r2SCAN predicts that SrPt4Sn12 [Im-3] has a D(E_F) with spin-orbit interaction of 0.47 per eV per atom.
r2SCAN predicts that intermetallic Zr₆PdSn₂ [P6̄2m] has a D(E_F) with spin-orbit interaction of 0.77 per eV per atom.
r²SCAN+U predicts that lead copper iridium oxide (PbCuIrO₅) [C2/m] has a D(E_F) with spin-orbit interaction of 0.21 per eV per atom.
r2SCAN gives intermetallic CuAu [Pm3̄m] a D(E_F) with spin-orbit interaction of 0.29 per eV per atom.
r2SCAN gives thorium gold silicide (ThAu₂Si₂) [I4/mmm] a D(E_F) with spin-orbit interaction of 0.29 per eV per atom.
r2SCAN gives lanthanum platinum gold silicide (La₂Pt₄AuSi₃) [P4̄m2] a D(E_F) with spin-orbit interaction of 0.45 per eV per atom.
r2SCAN gives La6Au3N2 [I4/mmm] a D(E_F) with spin-orbit interaction of 1.09 per eV per atom.
r2SCAN gives intermetallic PtAuZn₆ [R3̄m] a D(E_F) with spin-orbit interaction of 0.22 per eV per atom.
r2SCAN predicts that intermetallic HfZr₄Rh [C2/m] has a D(E_F) with spin-orbit interaction of 0.85 per eV per atom and an E_coh with spin-orbit coupling of 5.86 eV atom⁻¹.
r2SCAN gives TaCoAu2 [P4mm] a D(E_F) with spin-orbit interaction of 0.59 per eV per atom.
r2SCAN gives Y2Ga2Sn [P4/mbm] a D(E_F) with spin-orbit interaction of 0.32 per eV per atom.
r2SCAN gives intermetallic MgTaCo₂ [P4/mmm] a D(E_F) with spin-orbit interaction of 0.41 per eV per atom and an E_coh with spin-orbit coupling of 4.72 eV atom⁻¹.
r2SCAN gives Pt2CuAg [R3m] a D(E_F) with spin-orbit interaction of 0.42 per eV per atom.
r2SCAN gives CuAu2Ga2 [Cmc21] a D(E_F) with spin-orbit interaction of 0.24 per eV per atom.
r2SCAN predicts that DySnGe [Cmcm] has a D(E_F) with spin-orbit interaction of 0.40 per eV per atom.
r²SCAN+rVV10 predicts that bismuth tantalum telluride (BiTaTe₂) [P1] has a D(E_F) with spin-orbit interaction of 0.30 per eV per atom.
r2SCAN predicts that intermetallic MgHf₃In₄ [Pmna] has a D(E_F) with spin-orbit interaction of 0.50 per eV per atom.
r2SCAN gives intermetallic Ni₆RhPt₃ [P2₁/m] a D(E_F) with spin-orbit interaction of 1.04 per eV per atom and an E_coh with spin-orbit coupling of 4.85 eV atom⁻¹.
r2SCAN gives AgSnP14 [Pnma] a D(E_F) with spin-orbit interaction of 0.25 per eV per atom.
r2SCAN gives NiMn2Te4 [C2/m] a D(E_F) with spin-orbit interaction of 0.36 per eV per atom.
r2SCAN gives plutonium platinum silicide (PuPt₂Si₂) [P4/nmm] a D(E_F) with spin-orbit interaction of 0.73 per eV per atom.
r²SCAN+rVV10 predicts that La₄GeSbS₂ [P2/m] has a D(E_F) with spin-orbit interaction of 0.30 per eV per atom.
r2SCAN predicts that calcium nickel iridium nitride (Ca₂NiIrN₂) [Pmmm] has a D(E_F) with spin-orbit interaction of 0.39 per eV per atom and an E_coh with spin-orbit coupling of 4.86 eV atom⁻¹.
r2SCAN predicts that gold tin phosphide (AuSn₂P) [R3m] has a D(E_F) with spin-orbit interaction of 0.33 per eV per atom.